Simulation summary

Within rVV10, AsBiSe (space group C2/m, no. 12) (at 1 GPa) is found to have a lowest optical phonon at the zone centre (negative if imaginary) of -41.99 cm⁻¹.